DFT results

crystal  symmetry  method  frequency of the lowest Γ-point optical mode (negative values denote imaginary frequencies) [cm⁻¹]
Fe2Ni3  R-3m  EAM (force field)  112.7
CoAuSe4  P21/c  SevenNet-l3i5 (machine-learned potential)  27.25
ordered In$_{0.5}$Ga$_{0.5}$S  R3m  PBE+D3(BJ)  56.51
Ni2GeSi  Pmn21  PET-OMat-S (machine-learned potential)  122.5
Ge$_5$SiP$_6$  Cm  PET-OMat-S+D3(BJ) (machine-learned potential)  75.22
Bi$_3$Pd$_2$Pt  R$\bar{3}$c  PBEsol  52.16
Ga$_2$InP$_2$As  Imm2  PET-OMat-S (machine-learned potential)  63.95
Ta2NbC3  P-3m1  LDA  111.8
WTiGe$_2$Si$_2$  F222  PBEsol  113.6
CdInAlO4  R3m  PBE  68.63
Sn$_8$AuPt  C222  PBE  37.71
WPBr  R3m  PBE+D3(BJ)  153.4
ordered Ta$_{0.5}$Nb$_{1.5}$VC$_3$  C2/m  SevenNet-0 (machine-learned potential)  78.18
AgRu$_3$  P4/mmm  PBEsol  113.6
Pt$_3$Co$_2$Fe  P4/mmm  MACE-MPA-0 (machine-learned potential)  69.12
W$_2$TaN$_3$  P$\bar{6}$m2  PET-OMat-S (machine-learned potential)  76.96
ordered W$_{0.5}$Mo$_{0.5}$Si$_2$  C2/m  PBE  154.9
WGeSi  Ibam  MACE-MPA-0 (machine-learned potential)  113.5
ordered In$_{0.2}$Al$_{0.8}$P$_{0.6}$As$_{0.4}$  Cm  PET-OMat-S (machine-learned potential)  59.84
SnPbSTe  R3m  PET-OMat-S (machine-learned potential)  28.70
Ni2GaAl2  P3m1  LDA  159.0
Cs3HF2  Immm  LDA  46.72
TaScGe$_4$  F222  SevenNet-l3i5 (machine-learned potential)  100.0
Al$_4$N$_3$P  P3m1  PET-MAD-S 1.6 (machine-learned potential)  117.2